[r²SCAN] LiOsF6 (space group R-3): net spin moment = 0.38 μB per atom
[r²SCAN] CoCdOS, (100)-cut slab, ca. 11 Å thick, in the ordered crystal's own setting, outermost Cd sites occupied by Zn (remark: doubtful: the cells may differ in a second way, such as a distortion that only some of them made, so their differences needn't come from the stated change): net spin moment = 0.53 μB per atom
[r²SCAN] tetragonal CoRh₄ (space group I4/m), (110) surface, 4.2 Å slab: net spin moment = 1.51 μB per atom
[vdW-DF-C09] monoclinic ZrTiSeO₅ (space group Pm): net spin moment = 0.00 μB per atom
[HSE06] cubic RuRb₂I₆ (space group Fm-3m), (111) surface, 6.4 Å slab: net spin moment = 0.22 μB per atom
[LDA] monoclinic Co₄Zn₄Pt (space group Cm): net spin moment = 0.54 μB per atom
[HSE06] trigonal KGeVCl₆ (space group P312): net spin moment = 0.22 μB per atom
[TM] KReF6 (space group Fm-3m): net spin moment = 0.25 μB per atom
[optB88-vdW] tetragonal CuPt₄Co₃ (space group P4/mmm), (110) surface, 7.6 Å slab: net spin moment = 0.91 μB per atom
[r2SCAN-L] trigonal Rh₂SrO₆ (space group P-31m): net spin moment = 0.44 μB per atom
[PBEsol+SOC] monoclinic GaOsCo₃ (space group Cm): net spin moment = 0.09 μB per atom
[HSE06] Zr5RuFe4 (space group P4/mmm), (110) surface, 4.5 Å film: net spin moment = 0.52 μB per atom